Computed values

At the r²SCAN+U level, rhombohedral perovskite lanthanum chromite shows a mh* (ab plane) of 4.7 m0 and a hole effective mass along [001] of 3.7 m0.
According to r²SCAN+rVV10, C8H24N4O20P4 (P-1, No. 2) has a hole mass 3° off [011] of 28 m0.
According to r²SCAN+U, Bi2FeGaO6 (Cm, No. 8) has an effective hole mass along the ab-plane normal of 0.78 m0, a b-axis hole effective mass of 1.3 m0 and an a-axis hole effective mass of 4.1 m0.
According to r²SCAN+U, Ba3YMo2O9 (Cm) has a b-axis hole effective mass of 0.70 m0 and a hole effective mass along [001] of 7.3 m0.
At the r²SCAN level, RhSnS (P2_1/c, No. 14) shows a hole mass 13° off [10−1] of 0.40 m0, a b-axis hole effective mass of 0.41 m0 and a hole mass 13° off [101] of 0.48 m0.
At the r²SCAN+rVV10 level, Rb3AlS3 (C2/m, No. 12) shows an effective hole mass along a direction tilted 3° from the normal to the b–c plane of 5.8 m0, a b-axis hole effective mass of 6.0 m0 and an effective mass of holes at 3° to the c-axis of 10 m0.
At the r²SCAN+rVV10 level, Sr3SbN (P6_3/mmc, No. 194) shows a mh* (ab plane) of 0.61 m0 and a hole effective mass along [001] of 0.14 m0.
According to r²SCAN+rVV10, CsYCdTe3 (Cmcm, No. 63) has an a-axis hole effective mass of 0.22 m0, a hole effective mass along [001] of 1.1 m0 and a b-axis hole effective mass of 2.3 m0.
At the r²SCAN+rVV10 level, CsCdNpTe3 (Cmcm, No. 63) shows an a-axis hole effective mass of 0.27 m0, a hole effective mass along [001] of 3.2 m0 and a b-axis hole effective mass of 5.2 m0.
At the r²SCAN level, Zn2TeF8 (C2/m, No. 12) shows an a-axis hole effective mass of 0.81 m0 and a b-axis hole effective mass of 0.94 m0.
At the r²SCAN+rVV10 level, NH4Gd(C2O4)2·H2O (P2/c) shows a hole effective mass along [001] of 2.1 m0 and an effective mass of holes normal to the (100) plane of 6.9 m0.
At the r²SCAN+rVV10 level, RbLiTeI6 (P312, No. 149) shows a mh* (ab plane) of 6.0 m0 and a hole effective mass along [001] of 25 m0.